## an O vacancy with added S near the interface of amorphous HfO2 on amorphous In2O3, 0.0 Å into the amorphous HfO2 from interface 1
DFT-r2SCAN results
remark: one site in one model; a metastable level in HSE06; the glass itself may hold the carrier; the same calculation in HSE06 missed its lab check
thermodynamic charge-state transition energy (+1/0) measured from the valence band top of amorphous In₂O₃: 0.68 eV